DFT (r2SCAN) predicts that the (110) surface of CsCl-type LuCd (film thickness 15.3 Å) has a surface energy of 1.18 J/m².
optB88-vdW predicts that the (100) surface of Pd₂Ni in I4/mmm (film thickness 4.1 Å) (remark: doubtful: it includes the strain energy of another functional's geometry) has a surface energy of 2.03 J/m².
DFT (r2SCAN) gives the (112̄0) surface of BaCa₂Br₆ in P3̄1m (film thickness 7.4 Å) a surface energy of 0.23 J/m².
r²SCAN+SOC predicts that the (110) surface of Sr₄Cu₂Al₃ in C2/m (film thickness 7.8 Å) (remark: doubtful: it includes the strain energy of another functional's geometry) has a surface energy of 0.66 J/m².
DFT (r2SCAN) gives the (100) surface of LaCoGe3 in I4mm (4.3 Å film) a surface energy of 1.13 J/m².
r²SCAN+SOC gives the (112̄0) surface of Ti₂GaC in R3m (film thickness 9.1 Å) (remark: doubtful: it includes the strain energy of another functional's geometry) a surface energy of 2.41 J/m².
HISS gives the (0001) surface of Pd₂SnSe₃ in P3̄m1 (film thickness 15.0 Å) (remark: doubtful: it includes the strain energy of another functional's geometry) a surface energy of 0.26 J/m².
HSEsol gives the (100) surface of Ir₅Pt in Cmmm (film thickness 3.8 Å) (remark: doubtful: it includes the strain energy of another functional's geometry) a surface energy of 3.31 J/m².
PET-OMAD-S (machine-learned potential) gives the (101̄0) surface of Mg₆Ir₂Rh in P3̄m1 (film thickness 7.8 Å) a surface energy of 1.52 J/m².
DFT (r2SCAN) gives the (110) surface of Ti3NbRu4 in P4/mmm (10.8 Å film) a surface energy of 2.59 J/m².
PET-MAD-S 1.6 (machine-learned potential) gives the (100) surface of Hf₂Nb₂CN₂ in Imm2 (film thickness 4.4 Å) a surface energy of 1.89 J/m².
rMS-RPBEl predicts that the (100) surface of Ag₂CuInSe₄ in I4̄2m (film thickness 14.2 Å) (remark: doubtful: it includes the strain energy of another functional's geometry) has a surface energy of 0.11 J/m².
optPBE-vdW gives the (100) surface of BaAg₂Ge₂ in I4/mmm (film thickness 9.1 Å) (remark: doubtful: it includes the strain energy of another functional's geometry) a surface energy of 0.82 J/m².
SOGGA predicts that the (010) surface of CoNi₅Zn₆ in Cmmm (film thickness 17.4 Å) (remark: doubtful: it includes the strain energy of another functional's geometry) has a surface energy of 1.99 J/m².
DFT-PBEsol predicts that the (100) surface of In4GaAs5 in I-4m2 (4.2 Å film) has a surface energy of 0.47 J/m².
DFT-PBEsol gives the (112̄0) surface of TaVMoC₂ in R3m (film thickness 6.0 Å) a surface energy of 3.41 J/m².
optB88-vdW predicts that the (100) surface of Ba₂TiSe₄ in I4/mmm (film thickness 7.4 Å) (remark: doubtful: it includes the strain energy of another functional's geometry) has a surface energy of 0.59 J/m².
DFT-PBEsol predicts that the (110) surface of FeRhPd in P4/nmm (film thickness 7.6 Å) has a surface energy of 2.35 J/m².
r²SCAN+rVV10 predicts that the (110) surface of ZrGeO₄ in I4₁/amd (film thickness 9.5 Å) has a surface energy of 1.49 J/m².
AM05 predicts that the (110) surface of Mg3Y4Ru2 in P2/m (10.2 Å film) (remark: doubtful: it includes the strain energy of another functional's geometry) has a surface energy of 1.33 J/m².
MACE-MPA-0 (machine-learned potential) gives the (100) surface of LaZnPO in P4/nmm (film thickness 12.0 Å) a surface energy of 0.87 J/m².
HSEsol predicts that the (112̄0) surface of YNi₂CuGa₄ in R3̄m (film thickness 4.1 Å) (remark: doubtful: it includes the strain energy of another functional's geometry) has a surface energy of 1.44 J/m².
DFT (r2SCAN) predicts that the (110) surface of YAuAgAl in F4̄3m (film thickness 7.1 Å) has a surface energy of 1.04 J/m².
HISS gives the (100) surface of Fe5Co3 in I4/mmm (9.9 Å film) (remark: doubtful: it includes the strain energy of another functional's geometry) a surface energy of 2.17 J/m².
PET-MAD-S 1.6 (machine-learned potential) gives the (100) surface of Ca2Rh in I4/mcm (10.4 Å film) a surface energy of 0.59 J/m².
SevenNet-0 (machine-learned potential) gives the (110) surface of VRhSb in F-43m (10.6 Å film) a surface energy of 1.10 J/m².
DFT-PBEsol gives the (100) surface of YScIn2N4 in I-4m2 (4.7 Å film) a surface energy of 0.92 J/m².
r²SCAN-L predicts that the (100) surface of HfNb₂IrO₈ in Cmmm (film thickness 10.2 Å) (remark: doubtful: it includes the strain energy of another functional's geometry) has a surface energy of 1.72 J/m².
MACE-MPA-0 (machine-learned potential) predicts that the (100) surface of TaPt₅ in Cmmm (film thickness 9.8 Å) has a surface energy of 2.20 J/m².
DFT-PBEsol gives the (001) surface of Ta₂MoGe₂Si₄ in C2 (film thickness 13.2 Å) a surface energy of 2.14 J/m².
r²SCAN+rVV10 gives the (11-20) surface of V4InGaC2 in P-6m2 (4.4 Å film) (remark: doubtful: it includes the strain energy of another functional's geometry) a surface energy of 2.57 J/m².
DFT-PBEsol predicts that the (101̄1) surface of Au₄InGa₂ in R3̄m (film thickness 7.3 Å) has a surface energy of 0.66 J/m².